Formula; Space group; Case; Functional; Remark; Result
Ru2GaP; P21, #4; (1 0 0) facet, 4.7 Å thin film; DFT-PBEsol; -; "mean distance to the nearest neighbour 2.368 Å; distance between the film's outermost nuclei 3.826 Å; shortest distance between two atoms 2.283 Å"
InB3P2Sb2; R3m, #160; (11-20) facet, 3.7 Å thin film; DFT (r2SCAN); -; "mean distance to the nearest neighbour 2.070 Å; distance between the film's outermost nuclei 2.671 Å; shortest distance between two atoms 1.861 Å"
In3As2Sb; I-4m2; (100) surface, 8.8 Å film; DFT (r2SCAN); -; "mean distance to the nearest neighbour 2.666 Å; distance between the film's outermost nuclei 7.306 Å; shortest distance between two atoms 2.611 Å"
TiSiC2; P63mc; (10-10) surface, 5.5 Å film; DFT-PBE; -; "mean distance to the nearest neighbour 1.862 Å; distance between the film's outermost nuclei 5.075 Å; shortest distance between two atoms 1.810 Å"
wurtzite boron monophosphide; -; (11-20) facet, 4.7 Å thin film; DFT (LDA); -; "mean distance to the nearest neighbour 1.881 Å; distance between the film's outermost nuclei 3.383 Å; shortest distance between two atoms 1.859 Å"
ZrMoN2; P-6m2, #187; (11-20) facet, 4.5 Å thin film; DFT-PBEsol; -; "mean distance to the nearest neighbour 2.039 Å; distance between the film's outermost nuclei 3.033 Å; shortest distance between two atoms 2.008 Å"
Hg4ZnTe5; I-4m2, #119; (1 0 0) facet, 7.0 Å thin film; DFT-PBE; -; "mean distance to the nearest neighbour 2.778 Å; distance between the film's outermost nuclei 5.070 Å; shortest distance between two atoms 2.638 Å"
AlCu; R-3m, #166; (11-20) facet, 8.3 Å thin film; DFT-PBE; -; "mean distance to the nearest neighbour 2.573 Å; distance between the film's outermost nuclei 7.113 Å; shortest distance between two atoms 2.494 Å"
ZnP2O6 (zinc metaphosphate); C2/c, #15; (0 0 1) facet, 7.1 Å thin film; DFT-PBE; -; "mean distance to the nearest neighbour 1.584 Å; distance between the film's outermost nuclei 8.880 Å; shortest distance between two atoms 1.483 Å"
CdZnTe2; P3m1, #156; (11-20) facet, 9.0 Å thin film; DFT-PBE; -; "mean distance to the nearest neighbour 2.686 Å; distance between the film's outermost nuclei 7.496 Å; shortest distance between two atoms 2.610 Å"
Pb5S3SeTe; R3m, #160; (11-20) facet, 8.6 Å thin film; DFT-PBEsol; -; "mean distance to the nearest neighbour 2.784 Å; distance between the film's outermost nuclei 7.021 Å; shortest distance between two atoms 2.722 Å"
WZ indium(III) arsenide; -; (10-10) facet, 15.1 Å thin film; DFT-PBE; -; "mean distance to the nearest neighbour 2.653 Å; distance between the film's outermost nuclei 13.21 Å; shortest distance between two atoms 2.587 Å"
CsI3 (caesium triiodide); Pnma, #62; (0 0 1) facet, 10.5 Å thin film; DFT-PBE; -; "mean distance to the nearest neighbour 3.195 Å; distance between the film's outermost nuclei 10.29 Å; shortest distance between two atoms 2.860 Å"
CrN; P-6m2; (11-20) surface, 4.0 Å film; DFT-PBEsol; doubtful; "mean distance to the nearest neighbour 1.904 Å; distance between the film's outermost nuclei 2.542 Å; shortest distance between two atoms 1.871 Å"
yellow thallous iodide; -; isolated sheet, 2-layer stack; rev-vdW-DF2; -; "mean distance to the nearest neighbour 3.308 Å; height between the outermost atoms 10.08 Å; mean spacing of the layers 6.474 Å"
InGa2PSb2; P3m1; (11-20) surface, 4.3 Å film; DFT-PBE; -; "mean distance to the nearest neighbour 2.524 Å; distance between the film's outermost nuclei 3.200 Å; shortest distance between two atoms 2.328 Å"